Computed values

According to r2SCAN, a Ga atom (bonded to 4 O; 3.00 Å from the defect) at an O vacancy (charge +2; the missing O was bonded to 1 In, 1 Ga and 1 Zn; nearest metals In at 2.4 Å, Zn at 2.5 Å, Ga at 3.0 Å, Ga at 3.4 Å and Zn at 3.8 Å) in reduced-density amorphous InGaZnO4 (ρ = 4.75 g cm⁻³) (remark: such values missed their lab check; a learned potential made the glass; includes a lasting rearrangement of the glass) has a quadrupole coupling C_Q of ⁷¹Ga of -8.6 MHz and a field-gradient asymmetry η of 0.85.